Crystal; System; Theory; Remark; Median energy of its other sites above the most stable [eV]
one additional F atom incorporated in an amorphous Hf41Si11N48 matrix; mean across supercells; r2SCAN on a learned potential's geometries; "a learned potential made the glass; too high, as those sites weren't relaxed in DFT"; 2.17
an extra S atom in amorphous TiN; mean over cells; r2SCAN on a learned potential's geometries; "a learned potential made the glass; too high, as those sites weren't relaxed in DFT"; 4.95